According to HSE, Li3H2F (space group Immm) has a calculated Eg of 5.6 eV.

According to r2SCAN, averaged at 300 K, α-V2O5 (space group Pmmn) has a direction-averaged hole mass of 3.17 m_0.

At the anisotropic Eliashberg theory in PBEsol level, IrYC2 (space group Amm2) shows a critical temperature within the anisotropic Migdal–Eliashberg formalism of 0.6 K.

At the time-dependent r2SCAN level, AlOs2Si (space group Pmma) shows an energy loss at the strongest EEL peak by time-dependent density functional theory of 25.1 eV.

At the r²SCAN level, CaZn (space group Cmcm) shows an energy width of the hyperbolic regime of 0.00 eV, a metric chroma (C*) of 5, a CIELAB L* of 88, a red–green coordinate a* of 0.00, a yellowness (b*) of 5 and a plasma energy (minimum over polarisation directions) of 3.72 eV.

At the GGA-PBE level, PdLuCa (space group P-62m) (wavelength: 633, thickness: 10) shows a plasma energy (minimum over polarisation directions) of 2.23 eV.

According to PBEsol, quasi-harmonic to first order, CuF3 (space group R-3c) has an orientationally averaged linear TEC α at T = 300 K (GGA-PBEsol) of 23.2 ppm/K, a GGA-PBEsol mean Grüneisen coefficient at 300 K of 0.78 and an αV BT (300 K, PBEsol) of 2.31 MPa/K.

According to r²SCAN, Al4Zn4YP8 (space group P3m1) has an atomic volume of 20 Å³/atom.

According to r2SCAN+rVV10, Li2B7N5H8 (space group P1) has a density ρ of 1.43 g/cm3, a signed distance to the hull of all other phases (positive above) of 25 meV atom⁻¹ and an E_coh of 4.91 eV/atom.

At the HSE level, GeSi9 (space group I-4m2) shows an atomic volume of 20 Å³/atom.

At the r²SCAN level, HgRbF3 (space group P21) shows a net magnetic moment μ of 0.0 μB/atom.

According to r²SCAN, HgCu2O4 (space group I41/a) has a density ρ of 8.38 g/cm3, a signed distance to the hull of all other phases (positive above) of 0 meV atom⁻¹ and an E_coh of 3.36 eV/atom.